DFT results

compound; case; functional; remark; result
Rh(111) with 9.1×10¹⁴ F/cm² on its terrace; etch step *RhF + *F → RhF2(g) (the Rh is an adatom, and takes F from the terrace), surface unit cell of 0.99 nm²; rev-vdW-DF2//r2SCAN+rVV10; "not checked against measurements; another form of the site takes a further ligand with no barrier; its electronic state is in doubt; r2SCAN+rVV10's magnetism here may be an artefact; the open-shell product is less sure"; effective barrier including desorption, defined as the largest rise from any state to a later state 2.29 eV
α-cristobalite SiO2(101) with 4.9 single silanols per nm²; "etch step (*O)3SnF + HF(g) + H2O(g) → (*O)2SnF2···*OH + H2O(g) (HF adding across the Sn-O back bond, with H2O as the proton's relay; Sn in place of the reacting Si atom), 1.63 nm² cell"; rev-vdW-DF2//r2SCAN+rVV10; "r2SCAN+rVV10 missed its lab check on barriers; no saddle was found; the barrier from the intact adsorbed state is unknown"; overall reaction barrier, taken as the greatest climb from any state to a later one on the energy profile including desorption 0.81 eV
Cl-covered Si(001)-2×1, strained by −3.0% in its plane; "reaction GeH4(g) + Cl* → H* + GeH3Cl(g) (exchange with a surface group; the two bonds swap partners) at a surface Si atom, 2.22 nm² cell"; ωB97M-V//r2SCAN+rVV10 with a CCSD(T) cluster correction; "not checked against measurements; includes a rearrangement after desorption"; energetic span of the reaction path, desorption included (largest rise from any state to a later one) 1.92 eV
F migration at Mo(110) (toward the bulk); the most weakly bound atom of an adsorbed layer of 5.3 F atoms/nm² (3 per cell), with the others left on the surface, from its most stable site on the surface to that 2.15 to 4.3 Å deep; r2SCAN+rVV10 on rescaled rev-vdW-DF2 geometries; "not checked against measurements; the saddle leads to a state with another adatom moved"; overall energy barrier without zero-point correction 6.03 eV